{"formula": "orthorhombic TiVO4", "sg": "Pca2_1", "xc": "HSE06", "remark": "doubtful: the cells may differ in a second way, such as a distortion that only some of them made, so their differences needn't come from the stated change", "lattice constant a [Å]": 5.063, "lattice constant b [Å]": 5.430, "lattice constant c [Å]": 9.075}
{"formula": "In4AlP4As", "sg": "I-4m2", "case": "Si substituting for Al, 1 in 5", "xc": "r2SCAN", "lattice constant a [Å]": 4.141, "lattice constant c [Å]": 29.30, "mean distance from the doped site to its 4 nearest neighbours [Å]": 2.328, "change in volume per atom [%]": 0.085}